Simulation summary

Q: What does LAK on r2SCAN geometries give for the 24 Zn atoms in a-InGaZnO4 (sample 4, generated by quenching, no defect introduced) (remark: such values missed their lab check; a learned potential made the glass)?
A: The site-averaged absolute value of C_Q for ⁶⁷Zn (all Zn sites) is 23.8 MHz and the site-averaged magnitude of the ⁶⁷Zn NMR quadrupolar coupling C_Q (21 sites with 4 O in the first coordination shell) is 22.7 MHz.